Computed values

ZrZnGa₂ (P4/mmm), face: (1 0 0), rich: Ga by r2SCAN → E_surf of the energetically preferred (100) termination in the Ga-rich limit 0.94 J/m2, (100) work function (most stable termination, Ga-rich limit) 4.49 eV